Simulation summary

crystal, symmetry, method, E_f [eV/atom]
Cd₇Cu₁₆PbS₃₂Si₈, Cm, HSE06 hybrid DFT, -0.65
Co₂FeMn, P4/mmm, OFR2, -0.13